Simulation summary

Q: What does AK13 give for beta-TeO2 (space group Pbca, No. 61) (-4.5% biaxial strain in the (001) plane, other dimensions held)?
A: The CBM effective mass is 0.55 m0.

Q: What does DFT-r2SCAN give for Pb2STe (space group R3m)?
A: The hole eff. mass (directional harmonic avg.) is 0.163 m0.

Task: estimate the N12 result for NiIn5 (space group I4/mcm) (-1.5% biaxial strain in the (001) plane).
Answer: density of states within about 0.4 eV of the Fermi energy 0.381 states/eV per atom

Q: What does r²SCAN+SOC give for ordered EuS0.5Te0.5 (space group Pmc21, No. 26)?
A: The magnetic moment is 3.49 μB per atom.

Task: estimate the PBEsol+DMFT result for MnFe2Sn (space group P4/mmm).
Answer: largest long-lived d-shell local moment in the paramagnetic state 3.006 Bohr magnetons and maximum instantaneous local moment of a d shell 3.280 Bohr magnetons

Task: estimate the DFT-PBEsol result for PbZn5S5Se (space group P3m1).
Answer: density 4.935 g/cm^3, average nearest-neighbour interatomic distance 2.375 Å, unit-cell parameter a 3.860 Å, lattice parameter c 20.17 Å and mean distance between the lead site and the 4 closest atoms 2.796 Å

Q: What does SOGGA give for Ti6ZnSn (space group P4/mmm, No. 123) (+1.5% biaxial strain in the (001) plane, other dimensions held)?
A: The calculated bandgap energy is 0.00 eV.

Task: estimate the DFT-r2SCAN result for FePtPd2 (space group P3m1, No. 156) (on the lattice of FeCoPd2).
Answer: calculated bandgap energy 0.00 eV